DFT results

Crystal; Symmetry; Case; Functional; Remark; Result
β-trisilicon tetranitride; -; substitutional vanadium impurity at the silicon site, Q = 0, S = 1/2, point group ~Cs; PBEsol on HSE06 geometries; -; "net spin on all the N atoms 0.04 electrons; net spin on all the Si atoms 0.05 electrons; net spin on all the V atoms 0.91 electrons"
monoclinic ZrO2; P21/c; As on O's site, on the O site with 3 Zr neighbours at a mean 2.09 Å, net spin 1 μB at charge +2 and 0 μB at charge +1; HISS; "it has rearranged away from the named sites; one charge is never the lowest (negative U); this method missed its lab check"; "transition level above valence band (+2/+1) 3.28 eV; transition level below conduction band (+2/+1) 2.85 eV"